r2SCAN+D3(BJ) predicts that TiHf2Se4S2 (P-1, #2) has a crystal density of 6.220 g cm⁻³, an average nearest-neighbour interatomic distance of 2.522 angstrom, an a-axis length of 6.300 angstrom, a length of lattice vector b of 6.315 angstrom, a c lattice constant of 7.072 angstrom and a mean bond length at the Se site for 3-fold coordination of 2.630 angstrom.